Simulation summary

AgTi2 in I4/mmm, #139, lattice parameters set to Zr2Ag values; DFT (PBEsol) (remark: doubtful); density of states within about 0.2 eV of the Fermi level: 0.634 states/eV per atom
CaSrTi2O6 in P4/mmm, at 3 GPa; DFT (r2SCAN); lattice constant a: 3.867 Å; lattice constant c: 7.730 Å; density: 4.589 g/cm³; mean distance to the nearest neighbour: 2.085 Å; shortest distance from O to its first shell of neighbours: 1.909 Å; longest distance from O to its first shell of neighbours: 1.956 Å
MnEuO2 in R-3m, #166, +2% biaxial strain parallel to (0001); DFT (PBE) (remark: not the ground state); strain normal to the (0001) plane: -1.725 %
WSiGe in P3212, +1.5% uniaxial strain along [0001]; DFT (r2SCAN); mean transverse strain: -0.454 %
AlPO4 in I-4, +1.2% uniaxial strain along [110]; DFT (PBEsol); calculated band gap: 5.71 eV; vs experimental value: unstrained AlPO4 (phase not stated): optical gap = 8.1 eV
Bi2S3, sheet; HSEsol; calculated smallest direct gap: 2.218 eV
shandite-type Pb2Rh3S2, -1% biaxial strain parallel to (0001); DFT (PBEsol); lattice constant a: 5.656 Å; lattice constant c: 13.90 Å; density: 10.19 g/cm³; mean distance to the nearest neighbour: 2.461 Å; shortest distance from Rh to its first shell of neighbours: 2.313 Å; longest distance from Rh to its first shell of neighbours: 2.313 Å; vs experimental value: unstrained Pb2Rh3S2 (rhodplumsite, R-3m): a = 5.73 Å; unstrained Pb2Rh3S2 (rhombohedral, R-3m): density = 10.08 g/cm³ (calculated from X-ray cell)
HgSbS2 in R-3m, #166; PET-OMat-S (machine-learned potential) (remark: without LO-TO splitting); top optical phonon: 196 cm-1
Gd2GaAlO6 in C2/m; DFT (PBEsol); net moment: 1.40 μB/atom
Zr5Te2Se2 in C2/m, #12, +2% biaxial strain parallel to (100); DFT (LDA); lattice constant a: 14.61 Å; lattice constant b: 3.767 Å; lattice constant c: 10.29 Å; density: 7.046 g/cm³; mean distance to the nearest neighbour: 2.779 Å; shortest distance from Se to its first shell of neighbours: 2.723 Å
ZnSr3O4 in Pm-3m, #221; DFT (PBEsol) (remark: without LO-TO splitting); top optical phonon: 354 cm-1
ordered Sn0.75Ge0.25O in Cm, #8, pressure: 8 GPa; GLLB-SC; hole mass (harmonic mean over directions): 1.065 m_e
rutile vanadium dioxide in P4_2/mnm, #136, +2% strain along the [100] axis, no transverse cell relaxation; DFT (PBEsol); net moment: 0.33 μB/atom
PbPt2Si in Pmc2_1, #26; DFT (LDA); density of states within about 0.2 eV of the Fermi level: 0.430 states/eV per atom
ordered Cd0.5Hg0.5S in P3m1, #156, (0001) plane strained biaxially by +1.5%, remaining dimensions unchanged; Stillinger-Weber (force field); lowest optical phonon at the zone centre (negative if imaginary): 73.75 cm⁻¹
TiSiO4 in P-6m2; DFT (PBE); lattice constant a: 5.629 Å; lattice constant c: 9.142 Å; density: 1.853 g/cm³; mean distance to the nearest neighbour: 1.674 Å
Sn2CdMgO6 in Pmn2_1, #31, +1.5% biaxial strain parallel to (001); MACE-MPA-0 (machine-learned potential); volume: 12.1 Å³/atom
Zn2Cd2Be3Se7 in R3m, #160; DFT (PBEsol); energy of formation: -0.61 eV/atom
ReY3O8 in Cmcm, #63; DFT (PBEsol); density: 6.632 g/cm³; mean distance to the nearest neighbour: 2.028 Å; lattice constant a: 8.038 Å; lattice constant b: 11.67 Å; lattice constant c: 6.202 Å; mean distance from the Y site to its first shell of neighbours: 2.363 Å
AlNbO4 in P-4m2, at 5 GPa; DFT (PBE); lowest optical phonon at the zone centre (negative if imaginary): -25.46 cm⁻¹
Cu3S2Se in P-6m2, +2.4% uniaxial strain along [0001]; DFT (PBEsol); lattice constant a: 3.780 Å; lattice constant c: 16.95 Å; density: 5.282 g/cm³; mean distance to the nearest neighbour: 2.248 Å; shortest distance from S to its first shell of neighbours: 2.183 Å; longest distance from S to its first shell of neighbours: 2.354 Å
hexagonal indium nitride, +1% biaxial strain parallel to (11-20); SevenNet-l3i5+D3(BJ) (machine-learned potential); lowest optical phonon at the zone centre (negative if imaginary): 83.86 cm⁻¹
Fe2CoNi in P-6m2; DFT (PBEsol) (remark: doubtful); lattice constant c: 8.109 Å
DyY in P-6m2, +2.4% uniaxial strain along [0001], other dimensions held; DFT (LDA); calculated band gap: 0.00 eV
EuHfO2Cl2 in P4mm; DFT (PBEsol); net moment: 1.15 μB/atom
TaMoSe4, sheet; DFT (PBEsol); density of states within about 0.2 eV of the Fermi level: 0.602 states/eV per atom
In2Sc2YN5 in Immm, #71; DFT (PBEsol); hole mass (harmonic mean over directions): 0.419 m_e
Zr2PbBaO6 in Pmm2, #25; DFT (PBEsol); lattice constant a: 4.163 Å; lattice constant b: 8.320 Å; lattice constant c: 4.201 Å; density: 7.110 g/cm³; mean distance to the nearest neighbour: 2.177 Å
Ge4Si3 in R3m, #160, -1.2% biaxial strain parallel to (0001); DFT (PBE); energy relative to the unstrained cell: 3.645 meV/atom; mean in-plane stress, positive in tension: -2.230 GPa
Co2W in P-3m1, #164; PET-OMat-S (machine-learned potential); lowest optical phonon at the zone centre (negative if imaginary): 73.04 cm⁻¹
Al3Cu3Ni2 in C2/m, #12; DFT (r2SCAN); density of states within about 0.2 eV of the Fermi level: 0.321 states/eV per atom
ZnMn5O8 in F-43m, #216; DFT (r2SCAN); net moment: 1.50 μB/atom